First-principles data

crystal & case & method & remark & result \\
\hline
the reaction CH3N(CH)CH2CH2N(CH3)CH3* → CH3N(CH3)CH2CH2NCH3* + CH* on Al-terminated Ni2Al3(10-11) & - & rev-vdW-DF2 & - & C–N distance in the transition state, breaking bond 1.97 Å; magnitude of the imaginary vibrational wavenumber at the saddle point, slab kept rigid 473 cm⁻¹; q_Bader(ads) at the TS -2.19 e; E_ZPE(TS) − E_ZPE(IS) -0.09 eV \\
a-InGaO (In:Ga = 1:2) & O atom (bonded to 2 In and 1 Ga; 3.12 Å from the defect) at interstitial H (charge -1; as a hydroxyl; nearest metals Ga at 2.3 Å, Ga at 2.5 Å, Ga at 2.5 Å, Ga at 2.6 Å and In at 3.0 Å) & DFT-r2SCAN & not checked against measurements; a learned potential made the glass; metals trap two of the electrons, and in HSE06 such forms are almost never as stable as charge +1; includes a lasting rearrangement of the glass; without the cell's charged background, about 0.2 eV higher per unit of positive charge; with the core hole its sign may differ & O 1s binding energy shift in the initial-state approximation, relative to the O mean in the pristine film -0.18 eV; change in the atom's initial-state O 1s binding energy on introducing the defect -0.12 eV \\
near-interface H interstitial at HfO2 on GaN(0001) & 1.2 Å into the GaN from interface 1, the Ga face, (0001), of GaN against HfO2, bonded to 1 N at charge +1, bonded to 1 Ga + 1 Hf at charge -1 & DFT-HSE06 & one site in one model; its depth differs with its charge; this method missed its lab check; includes rebonding & configuration-coordinate difference ΔQ between the +1 and -1 charge states 9.1 amu^½ Å \\
carbon-doped BP (F-43m) with a dopant concentration of 6.7×10²⁰ atoms/cm³ (1.56% of the boron replaced) & regularly spaced neutral dopants, constrained to the pristine r2SCAN cell, no SO coupling & LAK on r²SCAN geometries & the same calculation in HSE06 missed its lab check & computed dopant-induced band-gap change ΔEg between host-derived band edges -0.072 eV \\
a-InZnO (In:Zn = 1:1) & Zn atom (bonded to 4 O; 3.33 Å from the defect) at an O vacancy holding two H (charge 0; as two H on metals; the missing O was bonded to 3 In; nearest metals In at 1.9 Å, In at 2.3 Å, In at 2.4 Å, Zn at 3.2 Å and Zn at 3.3 Å) & DFT-r2SCAN & not checked against measurements; a learned potential made the glass; includes a lasting rearrangement of the glass; with the core hole its sign may differ & Zn 1s binding energy shift in the initial-state approximation, relative to the Zn mean in the pristine film 0.00 eV; change in the atom's initial-state Zn 1s binding energy on introducing the defect -0.06 eV \\
fluorinated monoclinic HfO2(-111) surface (18.3 F/nm²) & surface Hf atom (bonded to 3 O and 4 F, and to S of the adsorbate; 2.1 Å below the adsorbate-free surface's top heavy atom) beside intact adsorbed BuSH, 0.76 nm⁻² coverage & HSE06 ΔSCF on r²SCAN+rVV10 geometries & its lab check passed, but had no case like this; the surface is metastable, as it has a lower form; a bond of the surface opens; less sure, as electrons probably drifted into a level that the hole pulls down; less sure for a transition metal in a compound & Hf 4f7/2 core-level shift with respect to the substrate line 0.86 eV \\
reaction RuCp2* → Ru(cyclo[CCHCHCHCH])(Cp)* + H* on Ru(0001) & - & harmonic transition-state theory on optB88-vdW//rev-vdW-DF2 & the same calculation in rev-vdW-DF2 missed its lab check on barriers; an adsorbate's ring lies on the surface, and has nearly left its metal & base-10 logarithm of the per-site reverse rate constant in s⁻¹ at 300 °C and unit coverages -10.3 \\
the aqueous cleavage of the Ge-H bond of GeH2(GeH3)-H (a cluster model of germanium) by NH2O⁻ & 3 further explicit waters, etchant at 1 mol/L, an alternative to the lowest path found, associative path & PBE0-D3(BJ)/SMD//B3LYP-D4 & this method missed its lab check; ωB97M-V's barriers for Ge and SiGe are far above those from measured etch rates & Gibbs energy of activation at 25 °C taken as the largest increase from the reactants or any preceding minimum 120.4 kJ mol⁻¹ \\
AlN(0001) surface with three F atoms per four surface Al atoms & surface Al atom (bonded to F and 3 N; 1.8 Å below the adsorbate-free surface's top heavy atom; Al-F 1.66 Å, Al-N 1.87 to 1.90 Å; one of 2 alike) beside intact adsorbed AlCl3, 1.00 nm⁻² coverage & HSE06 ΔSCF on r²SCAN+rVV10 geometries & its lab check passed, but had no case like this; the slab has an unscreened polarization field; partly dissociated, with a bond stretched by over 18%; the slab's own field lowers the top's lines by roughly 0.55 eV against the substrate's; its calibration, in a metal, may not carry over; at best metastable, as a reacted form is lower; a bond of the surface opens & Al 2p3/2 core-level binding energy (CLBE, from the surface's pre-adsorption vacuum level, aligned to one measured peak) 79.58 eV \\
unmodified silver (111) & ordered monolayer of the sulfonic acid C8H18O3S (R-SO3H → RSO3* + ½ H2, R = octyl), coverage 4.63 molecules nm⁻², 1 per surface cell & r²SCAN+rVV10 on rev-vdW-DF2 geometries & this kind of calculation missed its lab check; such changes were mostly too negative & ΔΦ -1.00 eV \\
V_As defect in the interface region of Al2O3 on In0.5Ga0.5As(110) & 7.1 Å deep in In0.5Ga0.5As, measured from interface 1 (upper (110) face of In0.5Ga0.5As against Al2O3), 2 Ga + 2 In neighbours & DFT-HSE06 & one site in one model; one charge is only metastable; this method missed its lab check; includes rebonding & configuration-coordinate difference ΔQ between the +1 and -1 charge states 17.7 amu^½ Å \\
6-atom Nb cluster on the Ta(110) surface & energetically best arrangement flat on the substrate & r²SCAN+rVV10 & - & shortest Nb-Nb bond length in the cluster 2.69 Å; shortest distance to a surface Ta atom 2.58 Å; qB(cluster) -0.44 e; ms of the cluster (Hirshfeld, net) 0.5 μB; cluster–substrate binding energy excluding the relaxation of the detached cluster (positive = bound) 24.28 eV \\